Ga5Al2P5As2 (space group Cm), Vac_P[0] center (site 4 of 5), supercell size: 28 atoms, reference: pure elements by LDA (remark: doubtful: it includes the strain energy of another functional's geometry) → formation energy 3.7 eV